Simulation summary

TiSi2 [Fddd], complex of a vacant Ti site and a H interstitial (Va_Ti–H_i), with a the shortest axis and c the longest; RPBE (remark: not checked against measurements); defect formation energy relative to the lowest-energy H site at the Ti-rich limit where a native defect becomes spontaneous 3.55 eV; defect formation energy relative to the lowest-energy H site at the Si-rich limit where a native defect becomes spontaneous 0.18 eV; ΔEf relative to the most stable H site (midpoint chemical potentials) 1.87 eV